Simulation summary

Compound, Space group, Case, Method, Result
ordered Ge0.125Si0.875, P-43m, -, r2SCAN's bands fitted to HSE06's (with spin-orbit coupling), band gap used in the calculation (HSE06 with spin-orbit coupling) 0.94 eV
CuMg3O4, I4/mcm, element: O, harmonic phonons in HSE06 (with PBEsol+U's Born charges), HSE06 rms displacement of O along one axis at 0 K 0.0518 angstrom; HSE06 rms displacement of O along one axis at 298 K 0.066 angstrom
Pr2NiTiO6, P2_1/c, -, r2SCAN+U, cell volume per atom 12.1 Å3/atom
SrCa2O3, P-3m1, -, Boltzmann equation in r2SCAN, "Wigner coherence term as a fraction of the total lattice thermal conductivity at room temperature (r2SCAN, Boltzmann transport) 2.78 %; ratio of maximum to minimum directional lattice thermal conductivity at room temperature from the Boltzmann transport equation with the r2SCAN functional 1.15; smallest principal value of the lattice thermal conductivity tensor at room temperature calculated with the r²SCAN functional 8.26 W/m·K; mean ratio of phonon line width to phonon frequency at room temperature (DFT-BTE, r2SCAN) 2.13 %; isotropic average of the lattice thermal conductivity tensor at room temperature (Boltzmann transport, r2SCAN meta-GGA) 9.09 W/m·K"